Se_Br (site 3 of 3) in monoclinic potassium hexabromostannate (x_Se = 4.17%) was studied in DFT-PBEsol, where its net spin moment of the cell equals 1.001 μB and its largest spin moment on one atom equals 0.450 μB.
AlIn7P3As2Sb3 (space group Pm) was studied in DFT-PBEsol, where its volume equals 28.7 Å³ per atom.
The (100) facet of scandium phosphate (ScPO₄) (space group I4̄, No. 82) (t_film = 5.7 Å) was studied in MACE-MPA-0 (machine-learned potential), where its surface energy equals 0.32 J/m².
Within DFT-PBE, the (010) facet of TaVH (tantalum vanadium hydride) (space group Cm, No. 8) (t_film = 8.1 Å) is found to have a work function of 3.11 eV.
Within DFT-PBEsol, Ga_Hg in HgZnSe₂ (mercury zinc selenide) (space group R3m, No. 160) (-1% (0001) biaxial strain ({111} of the parent cubic lattice), 1 out of 7 replaced) is found to have a lattice constant a of 4.108 Å, a lattice constant c of 20.65 Å, a mean distance from the doped site to its 4 nearest neighbours of 2.438 Å and a change in volume per atom of -0.373 %.
Experiment gives ZnTe (F-43m) a band gap of 2.25 eV (sphalerite, at Γ). zinc telluride (ZnTe) was studied in HSE06@PBE, where its calculated smallest direct gap equals 2.209 eV.
In_Al in GaAlO₃ (gallium aluminum oxide) (space group P1̄, No. 2) (1/6 substitution) was studied in PBE+D3(BJ) (remark: doubtful: it includes the strain energy of another functional's geometry), where its substitution energy equals 3.83 eV.
Within DFT-PBE, the (112̄0) facet of Ni-Cu-Al compound NiCu₂Al (space group P3m1, No. 156) (t_film = 8.0 Å) is found to have a density of states within about 0.2 eV of the Fermi level of 0.571 states/eV per atom.